{"formula": "SnGa5Ba5", "sg": "P-6m2", "case": "(0001) slab, top layer Ba, then BaGa and, on the other side, top layer BaSn, then Ba", "xc": "r²SCAN", "average surface energy [J/m²]": 0.54, "directionally averaged mean tensile surface stress f [N/m]": 0.6}
{"formula": "Fe5C2", "sg": "C2/c", "case": "(100) slab, top layer Fe, then Fe and C and, on the other side, top layer Fe, then C", "xc": "r²SCAN", "average surface energy [J/m²]": 2.11, "directionally averaged mean tensile surface stress f [N/m]": 1.2}
{"formula": "Al3PtY3Ge2", "sg": "P-62m", "case": "(11-20) slab, top layer Al, then 2 Y and, on the other side, top layer 2 Al, then PtGe2", "xc": "r²SCAN", "average surface energy [J/m²]": 1.17, "directionally averaged mean tensile surface stress f [N/m]": 1.0}
{"formula": "CuPtLaCa", "sg": "Amm2", "case": "(100) slab, top layer LaCu, then CaPt and, on the other side, top layer CaPt, then LaCu", "xc": "r²SCAN", "average surface energy [J/m²]": 0.96, "directionally averaged mean tensile surface stress f [N/m]": 1.0}